Computed values

PBEsol run on CsCaCl3 (space group P4/mbm, #127) finished: ε(0) = 11
PBEsol run on Li2CdGeS2Se2 (space group C2, #5) finished: ε(0) = 9